| Crystal | Symmetry | System | Functional | Remark | Ionization energy [eV] | measured |
|---|---|---|---|---|---|---|
| CuPt-ordered Ga$_2$AsSb (11$\bar{2}$0) | No. 160 | 8.5 Å thick film | RPBE | - | 4.65 | - |
| Hf1 O4 Zr1 (001) | No. 113 | 6.4 Å thick film | PBEsol | - | 6.40 | - |
| ZnSnO3 | C2/m | (100) surface, 10.4 Å film | HSE06@PBE | - | 8.19 | - |
| wurtzite GaSb (11$\bar{2}$0) | - | 8.6 Å thick film | HSE06 | - | 5.14 | GaSb (F-43m): ionisation energy 4.8 eV (photoemission threshold) |
| Cd1 Cl6 Ti1 | - | Ti-site Hf in a sheet, 1 of 4 replaced | PBEsol | - | 7.80 | - |
| Al1 Ga1 In2 N4 (11$\bar{2}$0) | No. 156 | 5.1 Å thick film | LDA | - | 5.52 | - |
| Mg1 O2 Zn1 (11$\bar{2}$0) | No. 156 | 9.8 Å thick film | HSE06 | - | 6.91 | - |
| Mg1 Se1 Te2 Zn2 (010) | No. 44 | 4.3 Å thick film | HSE06@PBE | - | 5.90 | - |
| GaB2N3 | Imm2 | (100) surface, 8.2 Å film | HSE06@PBE | - | 6.72 | - |
| Pt1 S1 Se1 | No. 11 | 2D slab, layer count 1 | PBE+D3(BJ) | - | 5.87 | - |
| Ge1 Sb2 Se1 Te3 | No. 160 | 2D slab, layer count 1 | rev-vdW-DF2 | doubtful | 4.72 | - |
| zinc-blende GaN | F-43m | (110) surface, 6.3 Å film | PBEsol+D3(BJ) | - | 5.69 | GaN (P63mc): ionisation energy 7.5 eV (p-type; sum of electron affinity and band gap) |
| Sn1 Te2 (001) | No. 205 | 7.5 Å thick film | r2SCAN | - | 4.42 | - |
| Bi1 Sb1 Te3 | No. 160 | 2D slab, 2 ML | HSE06 | doubtful | 5.09 | - |
| F4 Ga1 Rb1 | - | thin (100)-oriented layer, roughly 7 angstroms thick, using the ordered phase's crystallographic axes, outermost fluorine atoms replaced by bromine | LDA | - | 7.21 | - |
| layered hexagonal AlN (0001) | No. 194 | 6.3 Å thick film | PBE | - | 5.41 | AlN (P63mc): ionisation energy 9.5 eV (air-exposed epitaxial film, unchanged after sputter and anneal, synchrotron ARUPS) |
| B1 P1 | - | B-site Ge in a sheet, 1 of 16 replaced | r2SCAN | doubtful | 5.15 | - |
| Ag2 Sn1 Te3 (100) | No. 44 | 4.6 Å thick film | LDA | - | 5.01 | - |
| Cd1 Mg1 Se2 (11$\bar{2}$0) | No. 156 | 8.6 Å thick film | PBE | - | 6.07 | - |
| Pt1 S2 | No. 164 | 2D slab, layer count 1 | HSEsol | - | 7.13 | - |
| Zn2PI | R3m | sheet, 2 layers | PBE+D3(BJ) | doubtful | 3.95 | - |
| In4GaAs5 | Imm2 | (100) surface, 6.5 Å film | PBE | - | 4.93 | - |
| Ge2 Se3 Sn1 (010) | No. 8 | 8.0 Å thick film | PBEsol | - | 4.79 | - |
| orthorhombic ZnSiN$_2$ (100) | No. 33 | 13.1 Å thick film | HSE06@PBE | - | 6.50 | - |